First-principles data

## Cu2GeSeS2 in Imm2, (101) surface plane, top layer 2 Cu, then Ge
DFT-r2SCAN results
work function: 4.71 eV

## Cr3B2 in P4/mbm, (100) surface plane, top layer Cr, then B
DFT-r2SCAN results
work function: 4.22 eV

## La2NiIrZn4 in Amm2, (001) surface, ending in La over 2 Zn
DFT-r2SCAN results
work function: 2.55 eV

## SrAu2ZnSn in I-4m2, (101) surface, ending in half a plane of Sr over Sn
DFT-r2SCAN results
work function: 3.05 eV